Calculated properties

amorphous SiO2 surface at a coverage of 4.1 F atoms per nm², C atom (bonded to 3 C and Hf; one of 2 alike) of intact adsorbed Hf(MeCp)2Me(OMe), coverage 0.69 per nm²; r2SCAN ΔSCF on r2SCAN+rVV10 geometries (remark: its lab check passed, but had no case like this; one small patch, and a learned potential made the glass; the surface is metastable, as it has a lower form; partly dissociated, with a bond stretched by over 18%); BE(C 1s) relative to E_vac of the surface prior to adsorption (single-line experimental calibration) 290.55 eV
hydroxylated m-HfO2(001) slab with 7.6 bridge-bonded OH per nm² of surface, C atom (in C9H21O3Ti; bonded to H, O and 2 C; one of 3 alike) of the adsorbed product of the step O-H* + Ti(OiPr)4 → O-Ti(OiPr)3* + iPrOH, coverage 0.95 per nm²; PBEsol ΔSCF on r2SCAN+rVV10 geometries (remark: its lab check passed, but had no case like this; the product may have lower forms); BE(C 1s) relative to E_vac of the surface prior to adsorption (single-line experimental calibration) 291.43 eV
pristine β-Si3N4(10-10), C atom (in C6H17HfN3; bonded to 2 H and N, and to N of the surface) of reacted Hf(NMe2)4 (split into C6H17HfN3 (on N and Si), H (on N) and C2H6N (on Si)), coverage 0.76 per nm²; PBEsol ΔSCF on r2SCAN+rVV10 geometries (remark: its lab check passed, but had no case like this; other products may be lower); BE(C 1s) relative to E_vac of the surface prior to adsorption (single-line experimental calibration) 292.28 eV
Ru(0001)-(2×2) with 0.25 ML of O in hcp sites, C atom (bonded to H, 2 C and Ni; one of 4 alike) of intact adsorbed NiCp2, coverage 0.99 per nm²; r2SCAN ΔSCF on r2SCAN+rVV10 geometries (remark: its lab check passed, but had no case like this; partly dissociated, with a bond stretched by over 18%); C 1s binding energy (referenced to the Fermi level, calibrated to one measured line) 283.59 eV
OH-terminated α-Al2O3(0001) with terminal and bridging OH densities of 5.1 and 5.1 nm⁻², respectively, C atom (in C9H17N2Zr; bonded to H, 2 C and Zr; one of 5 alike) of the adsorbed product of the step O-H* + ZrCp(NMe2)3 → O-Zr(C5H5)(NMe2)2* + HNMe2, coverage 0.73 per nm²; PBEsol ΔSCF on r2SCAN+rVV10 geometries (remark: its lab check passed, but had no case like this; the product may have lower forms); BE(C 1s) relative to E_vac of the surface prior to adsorption (single-line experimental calibration) 290.57 eV
bare w-ZnO(10-10), C atom (in C6H14N; bonded to H, N and 2 C; one of 2 alike) of the adsorbed product of the step SiH3* → SiH2* + H* (earlier: SiH3(NiPr2) dissociates at its bond to NiPr2), coverage 0.75 per nm²; PBEsol ΔSCF on r2SCAN+rVV10 geometries (remark: its lab check passed, but had no case like this; the product may have lower forms); BE(C 1s) relative to E_vac of the surface prior to adsorption (single-line experimental calibration) 290.13 eV
bare anatase TiO2(101), C atom (bonded to O and 2 C; one of 2 alike) of intact adsorbed acetylacetone (enol), coverage 0.86 per nm²; r2SCAN ΔSCF on r2SCAN+rVV10 geometries (remark: less sure, as electrons probably drifted into a level that the hole pulls down); BE(C 1s) relative to E_vac of the surface prior to adsorption (single-line experimental calibration) 293.17 eV
pristine NiSi(010) in the Pnma setting with b as the smallest lattice parameter, C atom (bonded to 2 H and 2 C; one of 2 alike) of intact adsorbed BuSH, coverage 0.89 per nm²; RPBE ΔSCF on r2SCAN+rVV10 geometries (remark: its lab check passed, but had no case like this; the thin slab distorts; the surface is metastable, as it has a lower form; at best metastable, as a reacted form is lower; the hole is probably overscreened in this small cell); C 1s binding energy (referenced to the Fermi level, calibrated to one measured line) 285.11 eV
bare AlN(10-10), C atom (bonded to H, 2 C and Ru; one of 7 alike) of intact adsorbed Ru(EtCp)2, coverage 0.59 per nm²; HSE06 ΔSCF on r2SCAN+rVV10 geometries (remark: its lab check passed, but had no case like this; partly dissociated, with a bond stretched by over 18%); BE(C 1s) relative to E_vac of the surface prior to adsorption (single-line experimental calibration) 289.39 eV
clean (-111)-oriented monoclinic ZrO2 surface, C atom (in C3H9Si; bonded to 3 H and Si; one of 3 alike) of reacted SiMe3F (split into C3H9Si (on O) and F (on Zr)), coverage 0.75 per nm²; HSE06 ΔSCF on r2SCAN+rVV10 geometries (remark: its lab check passed, but had no case like this; other products may be lower); BE(C 1s) relative to E_vac of the surface prior to adsorption (single-line experimental calibration) 289.24 eV
bare C54-TiSi2(001), C atom (bonded to H, 2 C and Zr; one of 5 alike) of intact adsorbed ZrCp(NMe2)3, coverage 0.64 per nm²; r2SCAN ΔSCF on r2SCAN+rVV10 geometries (remark: its lab check passed, but had no case like this; the thin slab distorts; the surface is metastable, as it has a lower form; at best metastable, as a reacted form is lower; a charge-transfer final state, so the main line may lie higher); C 1s binding energy (referenced to the Fermi level, calibrated to one measured line) 285.28 eV
hydroxylated (0001) slab of hexagonal La2O3 (OH coverage: 10.0 nm⁻²), C atom (in C2H5Al; bonded to 2 H, C and Al) of the adsorbed product of the step O-H* + O-AlEt2* → (O)2AlEt* + C2H6 (earlier: AlEt3 monomer binds at O-H and loses Et as C2H6), coverage 0.83 per nm²; PBEsol ΔSCF on r2SCAN+rVV10 geometries (remark: its lab check passed, but had no case like this; one of several forms of this termination; the surface is metastable, as it has a lower form; the product may have lower forms; a little less sure, as it converged slowly); BE(C 1s) relative to E_vac of the surface prior to adsorption (single-line experimental calibration) 287.38 eV